Calculated properties

tetragonal K2NaTiOF5 in I4mm, neutral Na antisite on the K site (Na_K), calculated in a cell of 30 atoms | PBEsol | mean outward shift of the defect site's first shell of neighbours -0.018 Å | largest shift of a host atom 0.076 Å
tetragonal Pd3Se in I-4 | PBEsol | lattice constant a 10.09 Å | lattice constant c 4.848 Å | density 10.72 g/cm³ | mean distance to the nearest neighbour 2.484 Å | shortest distance between two atoms 2.448 Å
rhombohedral Mg4Pt2Ag in R-3m, Cu-for-Ag substitution (Cu_Ag), on 1 of 4 sublattice sites | SevenNet-l3i5 (machine-learned potential) | substitution energy 0.24 eV
Nb2C in P-3m1, (11-20) surface, 4.7 Å film | PBEsol | surface energy 3.25 J/m²
rhombohedral ordered In0.25Al0.75P0.5As0.5 in R3m, (11-20) face, film thickness 6.0 Å | PBEsol | ionization potential 5.44 eV
hexagonal Nb2GaN in P63/mmc, neutral interstitial B (B_i), calculated in a cell of 32 atoms | PBEsol | density of states within about 0.4 eV of the Fermi level 0.474 states/eV per atom
cubic Mg2Sc6N in Fm-3m | LDA | computed band gap 0.00 eV
hexagonal Ta4InC2P in P-6m2, neutral P antisite on the C site (P_C), 32-site supercell, all Δμ = 0 relative to the elemental phases | PBEsol | defect formation energy 1.65 eV